Simulation summary

Formula	Space group	Case	Theory	Result
Rh$_2$Cu$_3$	No. 139	at a pressure of 4 GPa	PBEsol+DMFT	largest screened d-shell local moment in the paramagnetic phase 0.255 μ_B; maximum instantaneous local moment of a d shell 1.224 μ_B; effective mass enhancement 1.294
MgRuSn$_2$O$_6$	No. 12	-	PBEsol+DMFT	largest screened d-shell local moment in the paramagnetic phase 0.604 μ_B; maximum instantaneous local moment of a d shell 1.364 μ_B; effective mass enhancement 1.887
CrCo$_2$Ga	No. 139	-	PBEsol+DMFT	largest screened d-shell local moment in the paramagnetic phase 2.393 μ_B; maximum instantaneous local moment of a d shell 2.938 μ_B
ZrVB$_4$	No. 191	superlattice, 2/2 stacking	PBEsol+DMFT	largest screened d-shell local moment in the paramagnetic phase 0.094 μ_B; maximum instantaneous local moment of a d shell 1.772 μ_B; effective mass enhancement 1.146
3R-MoS$_2$	No. 160	ε_[11$\bar{2}$0] = -1.5%, uniaxial	PBEsol+DMFT	largest screened d-shell local moment in the paramagnetic phase 0.059 μ_B; maximum instantaneous local moment of a d shell 1.726 μ_B
Co8SiGe	P4/m	-	PBEsol+DMFT	largest screened d-shell local moment in the paramagnetic phase 0.535 μ_B; maximum instantaneous local moment of a d shell 1.520 μ_B; effective mass enhancement 1.899
TiV$_2$Sb	No. 131	-	PBEsol+DMFT	largest screened d-shell local moment in the paramagnetic phase 0.419 μ_B; maximum instantaneous local moment of a d shell 1.978 μ_B; effective mass enhancement 1.370
FeN4	P-1	-	PBEsol+DMFT	largest screened d-shell local moment in the paramagnetic phase 0.253 μ_B; maximum instantaneous local moment of a d shell 1.331 μ_B; effective mass enhancement 1.424
NiCuAl2	I-4m2	-	PBEsol+DMFT	largest screened d-shell local moment in the paramagnetic phase 0.033 μ_B; maximum instantaneous local moment of a d shell 0.952 μ_B; effective mass enhancement 1.093
Rh$_3$NiGa$_2$	No. 164	-	PBEsol+DMFT	largest screened d-shell local moment in the paramagnetic phase 0.575 μ_B; maximum instantaneous local moment of a d shell 1.190 μ_B; effective mass enhancement 1.819
Ti$_4$Zr$_4$BiSb$_3$	No. 38	-	PBEsol+DMFT	largest screened d-shell local moment in the paramagnetic phase 0.393 μ_B; maximum instantaneous local moment of a d shell 1.738 μ_B; effective mass enhancement 1.238
La2CrMoO8	C2	-	PBEsol+DMFT	largest screened d-shell local moment in the paramagnetic phase 1.840 μ_B; maximum instantaneous local moment of a d shell 2.236 μ_B